When Ba2CoGa (R3m) (+1% uniaxial strain along [11-20], other dimensions held) is calculated with r2SCAN+rVV10, the theoretical energy gap is 0.00 eV.
When unstrained CaO (Fm-3m) is measured, the band gap is 7.0 eV. When CaO (-1.6% axial strain in the [110] direction) is calculated with r²SCAN, the theoretical energy gap is 4.14 eV.